Calculated properties

bare Ru(0001) surface, reaction HfCp(NMe2)3 → C11H22HfN3* + H* (by C-H scission; HfCp(NMe2)3 = (cyclopentadienyl)tris(dimethylamido)hafnium) at a full inhibitor layer of 1,3-dimethylimidazol-2-ylidene (bound by IMe → C5H7N2* + ½ H2; 3.8 per nm²), less one molecule per cell,, 1.57 nm² periodic slab model
functional: r²SCAN+rVV10
remark: not checked against measurements; a product has no bond to the surface, and might desorb
reaction energy (from the separated reactants to the adsorbed products): -0.04 eV

N$_2$H$_4$* → 2 NH$_2$* on O-precovered Mo(110) (10.7 O/nm²), periodic surface cell of 1.12 square nanometres
functional: RPBE//rev-vdW-DF2
remark: not checked against measurements; the layer has a lower arrangement that the search missed
reaction energy (each species adsorbed separately): -2.21 eV